Nb2Te (P4/nmm) was studied in r²SCAN, where its B0 equals 55 GPa.

Within r2SCAN+U, MgCd2P2O8 (P-1, triclinic) is found to have a B0 of 78 GPa.

Within r²SCAN, AlCoMn2 (F-43m, cubic) is found to have a B0 of 105 GPa.

Within r²SCAN, Co5Y2B4 (Fmmm, orthorhombic) is found to have a B0 of 192 GPa.

Mg4CoCu3 (Pmm2) was studied in r²SCAN, where its B0 equals 68 GPa.

Zn2SbI (I-42d, tetragonal) was studied in r²SCAN, where its B0 equals 32 GPa.

Within r²SCAN, GdRb3Br6 (C2, monoclinic) is found to have a B0 of 7 GPa.

Within r²SCAN, HfNiAl (P-62m) is found to have a B0 of 158 GPa.

CrRb2O3 (Cmcm, orthorhombic) was studied in r2SCAN+U, where its B0 equals 41 GPa.

TiTbO3F (P21/c, monoclinic) was studied in r²SCAN, where its B0 equals 148 GPa.

Mg2BaCl6 (P-31m, trigonal) was studied in r²SCAN, where its B0 equals 33 GPa.

PbLa2HO (I-4m2, tetragonal) was studied in r2SCAN+rVV10, where its B0 equals 70 GPa.